Calculated properties

CdSeTe4Zn4 [Imm2] by HSE06 -> electron effective mass m* 0.11 m0
C6H3Cl2NO2 [P21/m] by SOGGA -> electron effective mass m* 2.50 m0